crystal & case & functional & remark & result \\
\hline
α-cristobalite SiO2(101) with 4.9 single silanols per nm² & reaction O-AlMe2* + H2O + H2O → O-AlMe(OH)* + CH4 + H2O (co-reactant's ligand exchange; following O-H* + AlMe3 → O-AlMe2* + CH4; the grafted Al is bonded to one O and one OH of the surface), 1.63 nm² cell & r2SCAN+rVV10 & - & new Al-O bond length in the product 1.75 angstrom \\
clean Ni(110) surface after uptake of 8.8 H atoms/nm² & removal of one surface atom as Ni(g), 0.68 nm² cell & RPBE//r2SCAN+rVV10 & not checked against measurements; an upper bound; its electronic state is in doubt & energy cost of removal at the easiest site found, with any ligands abstracted from the surface 4.30 eV \\
the reaction cyclo[CH2CH2CH2CH2CH2]* → cyclo[CH2CH2CH2CH2CH]* + H* on Mo(111) & - & harmonic transition-state theory on optB88-vdW//rev-vdW-DF2 & the same calculation in rev-vdW-DF2 missed its lab check on barriers & log10 of the forward rate coefficient in s⁻¹ at 200 °C 8.3; log10 of the forward rate coefficient in s⁻¹ at 300 °C 8.9; log10 of the forward rate coefficient in s⁻¹ at 400 °C 9.3; common logarithm of the rate constant of the back reaction in s⁻¹ per site, at 300 °C and unit coverages 6.6; log10 of the reaction probability per incident gas molecule at 300 °C -1.4 \\
Al(CH$_3$)$_2$Cl* + TiF$_4$* → Al(CH$_3$)$_2$ClF* + TiF$_3$* on Al$_3$Ti(110) (Al termination) & - & r2SCAN+rVV10//rev-vdW-DF2 & the same calculation in rev-vdW-DF2 missed its lab check; an adsorbate has partly split; only an estimate, as no saddle converged & activation energy E$_a$ (reference: reactants adsorbed separately) 1.02 eV \\
P21/c monoclinic HfO$_2$ doped with Si on 12.5% of cation sites, dopants filling adjacent cation planes in turn, planes normal to b of the polar phase & stress-free, Hf28Si4O64 cell & DFT (LDA) & not checked against measurements & mean electronic dielectric constant 4.82 \\
MoH(CO)$_3$⁻ + CO⁺ ion-pair channel of gas-phase MoH(CO)$_4$ under electron impact & - & PBE0-D3(BJ)//ωB97X-D3(BJ) & not checked against measurements & reaction threshold energy from thermochemistry at 0 K 12.69 eV \\
interstitial H near the interface of HfO2/SiO2 on Si0.75Ge0.25(001) strained to Si & 0.5 Å into the Si0.75Ge0.25 from interface 4, the lower (001) face of Si0.75Ge0.25 against SiO2, bonded to 1 Si at charge +1, bonded to 1 Si at charge -1 & HISS & one site in one model; the same calculation in HSE06 missed its lab check & trap energy E$_T$ − E$_V$ for the +1/-1 transition, with respect to the Si$_{0.75}$Ge$_{0.25}$ valence band 0.65 eV \\
free-standing (111) slab of cubic (Fm-3m) HfO$_2$ with 5 cation layers & with 4 H2O taken up on each face per 44 Å² cell & r2SCAN+rVV10 & not checked against measurements; the film left that phase as it relaxed, and what it became depends on the search; some molecules are loosely bound and turn easily; sensitive to the arrangement of H & abs. face-to-face vacuum-level offset 0.06 eV \\
step from cyclo[CH(O)CHCHCHCHCH]* and O* (initial state) to cyclo[CCHCH(O)CHCHCH]* and OH* (final state) on the Rh(211) facet & - & harmonic transition-state theory on r2SCAN+rVV10//rev-vdW-DF2 & the same calculation in rev-vdW-DF2 missed its lab check on barriers; the slab's lower magnetic state isn't used & common logarithm of the rate constant of the back reaction in s⁻¹ per site, at 300 °C and unit coverages 4.9 \\
C on O's site with added F near the interface of amorphous Al2O3 on amorphous InGaZnO4 & 1.2 Å into the amorphous InGaZnO4 from interface 1 & DFT-r2SCAN & one site in one model; one charge is only metastable; the glass itself may hold the carrier; includes a wider rearrangement of the stack; the same calculation in HSE06 missed its lab check & (+2/+1) charge transition level above the a-InGaZnO$_4$ VBM 1.88 eV \\
amorphous InGaZnO$_4$ & Ga atom (bonded to 4 O; 2.39 Å from the defect) at interstitial H (charge -1; as a hydroxyl; nearest metals Zn at 2.3 Å, Ga at 2.4 Å, Zn at 2.6 Å, Ga at 2.7 Å and Zn at 2.7 Å) & DFT-r2SCAN & not checked against measurements; a learned potential made the glass; the structure isn't a minimum in HSE06; it may ionize in a larger cell; metals trap two of the electrons, and in HSE06 such forms are almost never as stable as charge +1; includes a lasting rearrangement of the glass; without the cell's charged background, about 0.2 eV higher per unit of positive charge; with the core hole its sign may differ & Ga 1s binding energy shift without final-state effects, relative to the Ga average in the defect-free film -0.03 eV; defect-induced initial-state shift in the Ga 1s binding energy of the same atom 0.10 eV \\
gaseous SnI2 & name: tin diiodide & PBE0-D3(BJ)//ωB97X-D3(BJ) & not checked against measurements; probably a little low, as the bonds to iodine come out too short & EA_vert 1.63 eV; VDE of the anion 1.90 eV \\